Calculated properties

formula  symmetry  method  result  measured
Ba1 Mg1 Sc2  Fm-3m  r2SCAN  density 3.561 g/cm³; mean distance to the nearest neighbour 3.365 Å; lattice constant a 7.770 Å; mean distance from the Sc site to its 8 nearest neighbours 3.365 Å  -
Al1 Ba1  Cmcm  PBEsol  density 3.826 g/cm³; mean distance to the nearest neighbour 3.056 Å; lattice constant a 5.299 Å; lattice constant b 11.61 Å; lattice constant c 4.635 Å; mean distance from the Ba site to its 7 nearest neighbours 3.608 Å  Al1 Ba1 (phase not stated): density = 3.924 g/cm³ (X-ray density)
In3 O6 Y1  R3  HSE06  density 6.695 g/cm³; mean distance to the nearest neighbour 2.138 Å; lattice constant a 5.556 Å; lattice constant c 14.73 Å; mean distance from In to its 6 nearest neighbours 2.196 Å; mean distance from Y to its 6 nearest neighbours 2.277 Å  -
Cu2 Hg2 Mg1 Sr1  P-3m1  r2SCAN  density 8.196 g/cm³; mean distance to the nearest neighbour 2.798 Å; lattice constant a 4.523 Å; lattice constant c 7.322 Å; mean distance from the Hg site to its 7 nearest neighbours 2.808 Å  -
ordered In0.5Ga0.25Al0.25P  R3m  r2SCAN  density 4.062 g/cm³; mean distance to the nearest neighbour 2.411 Å; lattice constant a 4.017 Å; lattice constant c 39.50 Å; mean distance from the P site to its 4 nearest neighbours 2.465 Å  -
Au1 Pt1 Sr1 Zn1  R3m  r2SCAN  density 10.04 g/cm³; mean distance to the nearest neighbour 2.764 Å; lattice constant a 4.439 Å; lattice constant c 15.85 Å; mean distance from the Au site to its 7 nearest neighbours 2.816 Å  -
Ge1 In1 P1  Cm  PBEsol  density 6.120 g/cm³; mean distance to the nearest neighbour 2.707 Å; lattice constant a 4.710 Å; lattice constant b 4.709 Å; lattice constant c 5.758 Å; β of the conventional cell 111.9 °  -
Pd3In2S2  R-3m  r2SCAN  density 7.674 g/cm³; mean distance to the nearest neighbour 2.486 Å; lattice constant a 5.801 Å; lattice constant c 13.66 Å; mean distance from the Pd site to its 2 nearest neighbours 2.336 Å  -
Mg1 S6 Ta2  Imm2  r2SCAN  density 4.917 g/cm³; mean distance to the nearest neighbour 2.373 Å; lattice constant a 6.834 Å; lattice constant b 9.074 Å; lattice constant c 6.301 Å; mean distance from the S site to its first shell of neighbours 2.468 Å  -
Ag1 Ba1 Ge1 Sr1  R3m  r2SCAN  density 4.283 g/cm³; mean distance to the nearest neighbour 3.005 Å; lattice constant a 4.624 Å; lattice constant c 25.46 Å; mean distance from the Ag site to its 3 nearest neighbours 2.671 Å  -
Al7 Au1 Ba2  P-4m2  r2SCAN  density 4.703 g/cm³; mean distance to the nearest neighbour 2.851 Å; lattice constant a 4.531 Å; lattice constant c 11.36 Å; mean distance from the Ba site to its 16 nearest neighbours 3.560 Å  -
B2 Ca1 Cu3  P6/mmm  r2SCAN  density 5.857 g/cm³; mean distance to the nearest neighbour 2.290 Å; lattice constant a 5.149 Å; lattice constant c 3.116 Å; mean distance from the Cu site to its 4 nearest neighbours 2.153 Å  -
YZn2AlGa  F222  r2SCAN  density 5.850 g/cm³; mean distance to the nearest neighbour 2.588 Å; mean distance from Ga to its 4 nearest neighbours 2.548 Å; mean distance from Al to its 4 nearest neighbours 2.548 Å  -
Al2 Ni1  Fm-3m  r2SCAN  density 4.174 g/cm³; mean distance to the nearest neighbour 2.442 Å; lattice constant a 5.639 Å; mean distance from the Al site to its 4 nearest neighbours 2.442 Å  -
Ca1 F6 K2 Mg1  Fm-3m  r2SCAN  density 2.901 g/cm³; mean distance to the nearest neighbour 2.198 Å; lattice constant a 8.375 Å; mean distance from the K site to its 12 nearest neighbours 2.963 Å  -
Hg1 S1  P63mc  r2SCAN  density 7.414 g/cm³; mean distance to the nearest neighbour 2.567 Å; lattice constant a 4.193 Å; lattice constant c 27.38 Å; mean distance from the Hg site to its 4 nearest neighbours 2.567 Å  Hg1 S1 (cinnabar, P3121): density = 8.1 g/cm³